{"formula": "c-boron arsenide", "case": "Bi substitutional on B, defect charge of 0", "xc": "r²SCAN", "remark": "such values missed their lab check, which had only other elements; one k-point can split like atoms by about 0.3 eV", "initial-state EB(defective) − EB(pristine) for B 1s, averaged over 3 atoms 3.4 Å from the defect center [eV]": 0.13, "initial-state EB(defective) − EB(pristine) for B 1s, averaged over 6 atoms 3.5 Å from the defect center [eV]": 0.11, "initial-state EB(defective) − EB(pristine) for B 1s, averaged over 3 atoms 3.6 Å from the defect center [eV]": 0.17}